Q: What does r2SCAN+rVV10 give for the band of the wag of SiH2 bonded to C and Si (mixed with the C-Si stretch of SiH2 bonded to C and Si; one mode per cell) at the reacting site after the step Si2H6(g) → Si2H5* + H* (at the two atoms of one dimer (bare Si and bare C)) on clean 2×1-reconstructed Si(001) surface (2.4 nm² surface cell) (remark: the product may have lower forms)?
A: The harmonic vibrational frequency is 744 cm^-1.